Computed values

the RPA on a reaction (on r2SCAN's orbitals, with some energies from r2SCAN) predicts that Pb2HfO6 in P42/mnm (reaction: release_O2) (remark: from its rivals and with the correction of another form of a product) has a RPA decomposition energy per O2 released of 0.36 eV per molecule.